First-principles data

crystal & space group & case & theory & remark & result \\
\hline
Pb2SnSe3 & Cmmm & (100) surface, 9.1 Å film & WC & - & electron affinity 3.78 eV \\
OSb$_2$Sr$_4$ & I4mm, No. 107 & (100) slab, 9.9 Å thick film & r2SCAN meta-GGA & - & surface formation energy 0.75 J m-2 \\
AgIn$_4$Rh$_5$ & P4/mmm, No. 123 & (110) slab, 9.0 Å thick film & HSE06 hybrid DFT & - & calculated VBM–CBM gap 0.00 eV \\
Fe5Pt3Pd2 & P4/mmm & - & EAM (force field) & - & single-crystal elastic constant C44 88.48 GPa; Hill-averaged Poisson ratio 0.364; polycrystalline longitudinal elastic wave velocity v$_l$ 4.446 km/s; polycrystalline shear wave velocity 2.054 km/s; elastic-constant Debye temperature T$_D$ 292.8 K \\
Ge$_2$LaPd & - & slab model of the (001) surface, film thickness ~9 Å & r2SCAN meta-GGA & - & electron work function 3.85 eV \\
Au$_2$GaLa$_2$ & P4/mbm, No. 127 & (100) slab, 11.8 Å thick film & r2SCAN+SOC & - & N(E) within ~0.2 eV of E$_F$ 0.793 states/eV per atom \\
scandium(III) telluride & C2/m, No. 12 & - & HSEsol & - & calculated VBM–CBM gap 0.58 eV \\
Al$_2$Ga$_2$MgO$_8$Zn & Imm2, No. 44 & - & DFT-LDA & - & calculated VBM–CBM gap 3.58 eV \\
Ir$_3$W & Pm-3m, No. 221 & (111) slab, 6.7 Å thick film & r2SCAN meta-GGA & - & surface formation energy 2.58 J m-2 \\
HfO$_4$W & I4$_1$md, No. 109 & (110) slab, 9.6 Å thick film & mBEEF & - & electron affinity 4.44 eV \\
Nb2Co3Sn & P63/mmc & - & GGA-PBEsol & - & E$_f$ -0.15 eV per atom \\
AgNi$_3$Ru$_2$ & Pm, No. 6 & - & GGA-PBEsol & - & lattice parameter a 2.552 Å; b-axis length 4.259 Å; c 7.065 Å; mass per unit volume 10.69 g/cm^3; avg. NN distance r$_{NN}$ 2.507 Å; Ni–neighbour distance averaged over the 12 closest atoms 2.595 Å \\
Co$_7$Fe$_8$Ni & Fmmm, No. 69 & - & r2SCAN meta-GGA & - & lattice parameter a 8.027 Å; b-axis length 8.038 Å; c 11.35 Å \\
Zr4N3 & I4/mmm & (100) surface, 6.8 Å film & DFT-LDA & - & N(E) within ~0.2 eV of E$_F$ 0.506 states/eV per atom \\
AgHfPd$_2$ & P4/mmm, No. 123 & (110) slab, 12.0 Å thick film & DFT-LDA & - & electron work function 4.54 eV \\
Ba$_3$Ge$_{16}$Ir$_4$ & Fmmm, No. 69 & - & r2SCAN meta-GGA & - & N(E) within ~0.4 eV of E$_F$ 0.424 states/eV per atom \\
B$_2$Ta$_3$ & P4/mbm, No. 127 & P dopant on a B site, sublattice concentration 1/12 & r2SCAN meta-GGA & - & lattice parameter a 6.220 Å; c 3.308 Å; mean nearest-neighbor distance d$_{NN}$ of the dopant site 2.093 Å; relative variation of the volume per atom 1.578 % \\
Au$_3$CuTiZr & Imm2, No. 44 & - & r2SCAN meta-GGA & - & mass per unit volume 12.85 g/cm^3; avg. NN distance r$_{NN}$ 2.763 Å; lattice parameter a 4.879 Å; b-axis length 4.882 Å; c 17.21 Å; Zr–neighbour distance averaged over the 10 closest atoms 2.848 Å \\
Pt3Ga & I4/mcm & (101) surface, 9.0 Å film & HSE06 hybrid DFT & - & calculated VBM–CBM gap 0.00 eV \\
Ag2CuSbS4 & I-42m & Se substituting for S, 1 in 16 & HSE06 hybrid DFT & doubtful: the average over energy may be far from the value at the Fermi level itself, and can even change the other way & N(E) within ~0.4 eV of E$_F$ 0.020 states/eV per atom \\
ScSbO4 & P21/c & (001) surface, 5.3 Å film & SCAN+rVV10 & doubtful: it includes the strain energy of another functional's geometry & surface formation energy 1.66 J m-2 \\
CoLaNi & P-6m2, No. 187 & - & optB86b-vdW & - & N(E) within ~0.4 eV of E$_F$ 1.403 states/eV per atom \\
Se$_2$Te$_2$TiZr & Pm, No. 6 & two-dimensional structure, 1L nanosheet & r2SCAN+D3(BJ) & - & electron work function 5.13 eV \\
Ni$_2$PtRh & I-4m2, No. 119 & (100) slab, 3.6 Å thick film & PBEsol+SOC & - & N(E) within ~0.2 eV of E$_F$ 1.796 states/eV per atom; largest single-site spin moment (m$_{max}$) 0.830 μ_B; largest absolute orbital contribution to an atom's magnetic moment 0.082 μ_B \\
C$_5$Ta$_4$W & - & slab model of the (100) surface, approximately 14 Å thick, {211} in cubic notation & mBEEF & - & N(E) within ~0.2 eV of E$_F$ 0.418 states/eV per atom \\
SSe$_2$Sr$_3$ & P-3m1, No. 164 & (11-20) slab, 10.8 Å thick film & HSE06 hybrid DFT & - & avg. NN distance r$_{NN}$ 2.995 Å; slab thickness between the outermost nuclei 8.861 Å; min. internuclear distance 2.913 Å \\
BaFeO$_6$Te & P312, No. 149 & - & HSE06 hybrid DFT & - & calculated electronic gap between occupied and empty levels 2.799 eV; largest single-site spin moment (m$_{max}$) 1.981 μ_B \\
Al$_2$Ba$_2$CaP$_4$ & C2/m, No. 12 & - & HSE06 hybrid DFT & - & Al–neighbour distance averaged over the 4 closest atoms 2.423 Å \\
In$_6$S$_5$Se$_3$ & R3m, No. 160 & Pb dopant on an In site (next to 4 S), sublattice concentration 1/12 & optPBE-vdW & - & N(E) within ~0.4 eV of E$_F$ 0.291 states/eV per atom \\
IrPtSi$_2$Zr$_2$ & Pmn2$_1$, No. 31 & - & r2SCAN+rVV10+SOC & - & E$_f$ -1.21 eV per atom \\
CdClI & - & two-dimensional structure & HISS & - & calculated widest gap in the density of states around E$_F$ 4.407 eV; calculated electronic gap between occupied and empty levels 4.407 eV \\
In2Ga2Se3Te & Pm & neutral Ga vacancy (site 4 of 4), 32-atom cell, from the pure elements & r2SCAN+D3(BJ) & - & formation enthalpy 1.95 eV \\